Computed values

At the WC level, the V_Ba (q = 0) defect (site 2 of 2) in Ba3Sc2TaO9 (P-3m1) (30-atom cell, from the pure elements) (remark: doubtful: it includes the strain energy of another functional's geometry) shows a ΔE_f of 9.83 eV.

According to r2SCAN+rVV10, MgNiSi (100) (P4/nmm) (7.7 Å film) has a surface energy σ of 1.47 J/m².